DFT results

| Formula | Symmetry | Theory | Calculated energy band gap [eV] |
|---|---|---|---|
| Mg$_{2}$Ac$_{2}$Ge$_{2}$IBr | P2/m, #10 | B3PW91 | 1.80 |
| Hf$_{2}$TaTe$_{6}$ | C2/m, #12 | HISS | 0.00 |